We ran DFT-r2SCAN on a regular Si-N bond near the interface of nitrided SiO2 on the polar faces of 4H-SiC (1.2 Å into the 4H-SiC from interface 2, the C face, (000-1), of 4H-SiC against nitrided SiO2, total charge 0, reaction: among the atoms of Si-N + H2O, a step that breaks O-H and forms N-H and Si-O) (remark: one path at one site in one model; a more direct path may be much lower; not checked against measurements) and found that its transition-state energy, ETS, with the bare neutral site and H2O in the gas phase as the energy zero is 1.38 eV.